Calculated properties

r2SCAN run on HfNiAl (Imma) finished: formation energy = -0.58 eV per atom
r²SCAN+rVV10 run on Mg4SnAs4 (Cmcm) finished: formation energy = -0.55 eV per atom
r2SCAN run on Ca9Ge2S8 (P21/m) finished: formation energy = -2.12 eV per atom
r²SCAN+rVV10 run on BaSr4O5 (R-3m) finished: formation energy = -2.97 eV per atom
r²SCAN+rVV10 run on orthorhombic ZnSiN2 finished: formation energy = -1.02 eV per atom
r²SCAN+rVV10 run on AgMgBeAlTe4 (Pc) finished: formation energy = -0.55 eV per atom
r2SCAN run on Ti2W (P-3m1) finished: formation energy = 0.01 eV per atom
r2SCAN run on Ca3Pd4Sn13 (Pm-3n) finished: formation energy = -0.43 eV per atom
r2SCAN run on GeTe (P42/ncm) finished: formation energy = 0.03 eV per atom [expt.: GeTe (R3m): formation enthalpy -33.5 kJ/mol]
r2SCAN run on Sr2ZrTiN4 (P4mm) finished: formation energy = -1.58 eV per atom
r2SCAN run on LaNi2P2 (I4/mmm) finished: formation energy = -1.06 eV per atom
PBEsol run on BaCu (P63/mmc) finished: formation energy = -0.04 eV per atom